scandium-doped ZrO2 in the polar Pca2_1 phase, Sc on 6.25% of cation sites with compensating V_O on 1.56% of O sites ((111) growth plane, +3% biaxial strain, disorder represented by a single quasi-random Zr30Sc2O63 supercell) was studied in DFT (LDA) (remark: not checked against measurements; the polar phase is strongly distorted), where its lattice constant a equals 5.253 Å, its unit-cell parameter b equals 5.073 Å and its lattice constant c equals 5.090 Å.

anatase TiO2 with 2 Ga for Ti and 2 Ta for Ti in 8 formula units (lowest arrangement found, stress-free, space group C2/m, the ideal anatase cell's axes a ≤ b) was studied in DFT (LDA) (remark: not checked against measurements), where its a equals 3.741 Å, its b lattice parameter equals 3.768 Å, its lattice parameter c equals 9.764 Å, its unit-cell volume per formula unit (V/Z) equals 34.40 Å^3 and its greatest deviation of any interaxial angle from 90° equals 0.2 deg.

La-doped zinc-blende AlN (16.7% of cations replaced) (zero external stress, random alloy modelled by one Al40La8N48 SQS) was studied in DFT-r2SCAN (remark: not checked against measurements), where its lattice constant a equals 4.563 Å.

B2 rhodium aluminide (space group Pm-3m) was studied in DFT-PBEsol, where its a equals 2.972 Å. Experiment gives it a = 2.986 Å (CsCl type).

Lu-doped wurtzite AlN with Lu on 8.33% of cation sites (zero external stress, random alloy modelled by one Al44Lu4N48 SQS) was studied in DFT-HSE06 (remark: not checked against measurements), where its lattice constant a equals 3.160 Å and its lattice constant c equals 5.006 Å.

Within DFT-r2SCAN, wurtzite GaN with Hf on 18.8% of the cation sites and compensating vacancies on 6.25% of the cation sites (stress-free, one quasi-random Ga36Hf9N48 cell) (remark: not checked against measurements) is found to have a lattice constant a of 3.269 Å and a lattice constant c of 5.174 Å.

Sr3In4Pb (space group Cmcm) (axes a < b < c) was studied in DFT-r2SCAN, where its a equals 5.124 Å, its b-axis lattice constant equals 11.878 Å and its lattice parameter c equals 16.629 Å.

perovskite SrTiO3 with 1 La for Sr and 1 Na for Sr in 8 formula units (lowest arrangement found, stress-free, space group C2, pseudocubic axes a ≤ b ≤ c) was studied in r²SCAN+rVV10 (remark: not checked against measurements), where its a equals 3.881 Å, its b lattice parameter equals 3.881 Å, its lattice parameter c equals 3.900 Å, its unit-cell volume per formula unit (V/Z) equals 58.74 Å^3 and its average cation–anion–cation bond angle between linked octahedra equals 170.1 deg.

Al0.83Sc0.17N:In (12.5 cat%), layered hexagonal structure with the layers fixed flat (zero external stress, random alloy modelled by one Al34Sc8In6N48 SQS) was studied in DFT-r2SCAN (remark: not checked against measurements), where its lattice constant a equals 3.416 Å and its lattice constant c equals 4.341 Å.

Within DFT-r2SCAN, B-doped wurtzite AlN with B on 2.08% of cation sites (zero external stress, random alloy modelled by one Al47BN48 SQS) (remark: not checked against measurements) is found to have a lattice constant a of 3.097 Å and a lattice constant c of 4.962 Å.

Within DFT-r2SCAN, Mg2Ir5ZnB2 (space group P4/mbm) is found to have an a of 9.389 Å and a lattice parameter c of 2.921 Å.

Within DFT (LDA), AlN in the flat-layer P6_3/mmc-type hexagonal structure (planarity imposed), with Zn on 16.7% and Si on 16.7% of cation sites (zero external stress, random alloy modelled by one Al32Zn8Si8N48 SQS) (remark: not checked against measurements) is found to have a lattice constant a of 3.264 Å and a lattice constant c of 4.174 Å.